Computed values

We ran vdW-DF-cx+SOC on the UFe2Si2 (100) surface (I4/mmm) (3.9 Å thick layer) and found that its net moment is 0.0 μB/atom.

When Ga2BAs2Sb (Imm2) is calculated with SevenNet-0+D3(BJ) (machine-learned potential), the shear modulus (Hill average) is 24.69 GPa, the Young's modulus (Hill average) is 66.91 GPa, the Poisson's ratio (Hill average) is 0.355, the longitudinal speed of sound in a polycrystal is 4.387 km/s, the transverse speed of sound in a polycrystal is 2.079 km/s and the elastic Debye temperature is 254.7 K.

When ordered Cd0.75Zn0.25Se0.75Te0.25 (Cm) is calculated with PET-OMat-S (machine-learned potential), the shear modulus (Hill average) is 16.15 GPa, the Young's modulus (Hill average) is 43.07 GPa, the Poisson's ratio (Hill average) is 0.333, the longitudinal speed of sound in a polycrystal is 3.477 km/s, the transverse speed of sound in a polycrystal is 1.738 km/s and the elastic Debye temperature is 187.3 K.

We ran LDA on TaIr3 (R-3m) and found that its theoretical band gap is 0.0 eV.

When a neutral indium antisite on the phosphorus site (site 3 of 4) in In6GaP4As3 (P1) (periodic cell with 28 atoms) is calculated with HSE06, the theoretical gap between filled and empty levels is 0.000 eV.

We ran PBEsol on a neutral native gold interstitial in SrAu2AgZn2 (P-3m1) (36-atom cell, μi = μi(pure element)) (remark: doubtful) and found that its defect formation energy is 0.6 eV.

When lutetium substituting for scandium in Sc2NO (R-3m) (substituted fraction x = 1/26) is calculated with HSE06, the substitution energy is 0.7 eV.

When the (101) surface of Pd3ZnIn2 (P4/mmm) (12.0 Å film) is calculated with r²SCAN+SOC, the work function is 4.3 eV.

We ran r²SCAN on a neutral magnesium vacancy defect in Na3Mg2BiO6 (C2/m) (periodic cell with 36 atoms) and found that its net spin moment of the cell is 2 μB and its largest spin moment on one atom is 0.299 μB.

When the (001) surface of MnSbTe (P21/c) (5.9 Å film) is calculated with WC, the density of states within about 0.2 eV of the Fermi level is 0.469 states/eV per atom, the spin polarisation near the Fermi level is 8.24 % and the largest spin moment on one atom is 2.893 μB.

We ran vdW-DF3-opt2 on the BaRh2Zn2 (100) surface (I4/mmm) (4.5 Å thick layer) (remark: doubtful) and found that its density of states within about 0.2 eV of the Fermi level is 0.886 states/eV per atom.

When the Zr2NiS4 (010) surface (Cm) (5.5 Å thick layer) is calculated with r²SCAN, the ionization energy is 4.7 eV.

We ran HSE06 on the Ga6Sn (100) surface (P4/nbm) (8.6 Å thick layer) and found that its theoretical band gap is 0.0 eV.

We ran HSE06 on radium substituting for cesium in Cs2NaFeBr6 (I4/mmm) (substituted fraction x = 1/6) (remark: not the ground state; doubtful: the cell's symmetry or starting geometry may have kept it from a lower structure) and found that its theoretical widest gap near the Fermi level is 1.072 eV and its theoretical gap between filled and empty levels is 0.000 eV.

When iodine substituting for selenium in AgCu8Se6 (R-3) (substituted fraction x = 1/12) is calculated with LDA (remark: doubtful: it includes the strain energy of another functional's geometry), the substitution energy is -0.4 eV.

When a neutral silver vacancy defect in TiMo5IrAg (Pmm2) (32-atom cell, μi = μi(pure element)) is calculated with r²SCAN+SOC (remark: doubtful: it includes the strain energy of another functional's geometry), the defect formation energy is 1.5 eV.

We ran LDA on the Ba2SnBi2 (100) surface (P4/mbm) (21.0 Å thick layer) (remark: doubtful) and found that its density of states within about 0.2 eV of the Fermi level is 0.486 states/eV per atom.

When the RhCo4 (110) surface (I4/mmm) (5.4 Å thick layer) is calculated with PBEsol, the density of states within about 0.2 eV of the Fermi level is 1.534 states/eV per atom, the spin polarisation near the Fermi level is -61.71 % and the largest spin moment on one atom is 1.950 μB.

We ran revTPSS on chlorine substituting for sulfur (site 1 of 8) in HfZr2SnS8 (P3m1) (substituted fraction x = 1/24) and found that its theoretical widest gap near the Fermi level is 0.729 eV and its theoretical gap between filled and empty levels is 0.000 eV.

We ran PET-OMAD-S (machine-learned potential) on Sc2AlN (P63/mmc) and found that its energy of formation is -1.2 eV/atom.

When the W5Ag2 (110) surface (C2/m) (4.4 Å thick layer) is calculated with PET-MAD-S 1.6 (machine-learned potential), the surface energy is 2.7 J/m2.

We ran HSE06 on zirconium substituting for titanium (next to 4 Ga and 8 Ti) in Ti2Ga (Cmcm) (substituted fraction x = 1/24) and found that its substitution energy is 0.6 eV.

When gallium substituting for zinc in ordered Cd0.25Hg0.5Zn0.25S (R3m) (substituted fraction x = 1/4) is calculated with vdW-DF3-opt1, the theoretical gap between filled and empty levels is 0.000 eV.

When a neutral native barium interstitial in Ba2Rh (P42/mnm) (periodic cell with 24 atoms) is calculated with r²SCAN, the largest shift of a host atom is 0.682 Å.

We ran SevenNet-l3i5 (machine-learned potential) on Sc2NbZn (P4/mmm) and found that its volume is 20 Å³/atom.

When Se substituting for P in Cr6AlP (Pm-3) (1 in 4) is calculated with HSE06, the density of states within about 0.4 eV of the Fermi level is 0.481 states/eV per atom.

We ran PBEsol on Li2YLuF8 (I-4) and found that its mean electronic relative permittivity is 2.380, its long-wavelength refractive index (mean over directions) is 1.543 and its birefringence (extraordinary less ordinary index) is 0.033.

When cadmium substituting for indium in TlSe-type In0.5Ga0.5Te (substituted fraction x = 1/8) is calculated with HSE06, the theoretical gap between filled and empty levels is 0.000 eV.

We ran WC on the MnFeAl2 (110) surface (Fm-3m) (6.1 Å thick layer) and found that its density of states within about 0.2 eV of the Fermi level is 0.861 states/eV per atom, its spin polarisation near the Fermi level is -50.56 % and its largest spin moment on one atom is 2.911 μB.

When the LiScSi2O6 pyroxene (001) surface (C2/c) (7.5 Å thick layer) is calculated with r²SCAN, the surface energy is 1.6 J/m2.

We ran PET-OMat-S (machine-learned potential) on the Fe3SnGe (10-11) surface (R-3m) (8.5 Å thick layer) and found that its surface energy is 1.1 J/m2.

We ran HSE06 on a freestanding sheet of GeRhTe3 and found that its theoretical widest gap near the Fermi level is 1.118 eV and its theoretical gap between filled and empty levels is 1.118 eV.